Simulation summary

We ran r2SCAN on Mo5Ge3 (101) in I4/mcm and found that its work function is 4.41 eV.
When InSn2Bi in Pmmn is calculated with r²SCAN+rVV10, the E_f is 0.05 eV/atom.
When Ca2Zn15Ga2 (10-11) in R-3m is calculated with r2SCAN, the surface energy per unit area is 1.02 J/m^2.
When GaTiF6 in P-1 is calculated with r²SCAN+U (remark: the magnetic order is undecided), the maximum local magnetic moment is 0.72 Bohr magnetons, the magnetisation μ0M is 0.12 T and the ferromagnetic stabilization energy relative to the lowest competing magnetic order is 0.0 meV per magnetic atom.
When ZnSn2O5 in Cmcm is calculated with HSE06, the calculated smallest valence-to-conduction band separation at the same k-point is 2.97 eV and the calculated Eg^SOC is 2.75 eV.
We ran LDA on the (111) surface of fluorite-type PtSn2 in Fm-3m and found that its surface energy per unit area is 0.72 J/m^2.
We ran HSE06 on Ge2N3H in Cmc21 and found that its calculated smallest valence-to-conduction band separation at the same k-point is 4.72 eV, its calculated Eg^SOC is 4.56 eV, its mass density is 4.47 g cm⁻³ and its decomposition energy (negative if stable) is -9 meV atom⁻¹.
We ran r2SCAN on the (010) surface of Hg3Se2S in Cc (remark: on the Hg2SeS side of (010), nearest to Hg and S) and found that its r²SCAN barrier height Eb for dissociative chemisorption of gaseous H2 is 0.967 eV, its r2SCAN final-state (FS) energy of H2 split into neighbouring adsorbates is 0.19 eV and its r²SCAN transition state energy for dissociative chemisorption of H2 is 0.97 eV.